r²SCAN+rVV10 gives R-3m YOF(0001) on P-3m1 Pd3P2S8(0001) an interfacial work of separation of 0.120 J m⁻², a minimum interfacial distance of 3.07 Å and a potential step due to the interface dipole of 0.0721 eV.
r²SCAN+rVV10 gives the indium (101)/yttrium fluoride (010) interface (remark: this method failed a lab check: a work of adhesion's change between two substrates) an interfacial work of separation of 0.260 J m⁻², a work of adhesion (capped at twice the metal surface energy) of 0.264 J m⁻² and a contact angle of 119 °.
r²SCAN+rVV10 predicts that a film of P6_3/mmc indium monoselenide (0001) on Fm-3m calcium sulfide (100) has an interfacial work of separation of 0.270 J m⁻², a minimum interfacial distance of 3.43 Å and a potential step due to the interface dipole of 0.172 eV.
r²SCAN+rVV10 predicts that a film of P6/mmm ThNi2 (10-11) on I4_1/amd dimolybdenum nitride (100) has an interfacial work of separation of 3.30 J m⁻², a minimum interfacial distance of 1.90 Å and a work function of ThNi2 minus that of Mo2N of -0.725 eV.
r²SCAN+rVV10 predicts that P4/mmm TiAl(101) on I4/mmm KAgO(101) (remark: this method failed a lab check: work of separation) has an interfacial work of separation of 2.18 J m⁻².
r²SCAN+rVV10 predicts that a film of Pnma calcium manganite (010) on I-4 zinc thiogallate (100) has an interfacial work of separation of 0.376 J m⁻², a minimum interfacial distance of 2.45 Å and a potential step due to the interface dipole of 1.32 eV.
r²SCAN+rVV10 predicts that Fd-3m CoAl2O4(100) on F-43m BN(100) has an interfacial work of separation of 4.18 J m⁻², a minimum interfacial distance of 1.47 Å and a potential step due to the interface dipole of -2.41 eV.
r²SCAN+rVV10 predicts that R-3m Ba3Nb2O8(0001) on R-3m RbDyO2(0001) has an interfacial work of separation of 0.722 J m⁻², a minimum interfacial distance of 2.69 Å and a potential step due to the interface dipole of 1.52 eV.